{"formula": "Ni monomer on V(110)", "xc": "DFT-PBEsol", "distance to the nearest V atom (at the easiest hop's saddle) [Å]": 2.23, "height above the clean surface's outermost atom (at the easiest hop's saddle) [Å]": 1.71, "Bader charge (at the easiest hop's saddle) [e]": -0.57, "magnitude of its Hirshfeld spin moment (at the easiest hop's saddle) [μB]": 0.00}